Computed values

rocksalt YBi was studied in r2SCAN, where its mean atomic volume equals 32 Å^3/atom.
Within r2SCAN, orthorhombic Mo2OsB2 (space group Pnnm) is found to have a mean atomic volume of 11 Å^3/atom.
rhombohedral AgHg6F12 (space group R-3) was studied in r2SCAN, where its mean atomic volume equals 16 Å^3/atom.
Within r²SCAN+rVV10, LiNbO3-type ZnGeO3 is found to have a mean atomic volume of 9 Å^3/atom.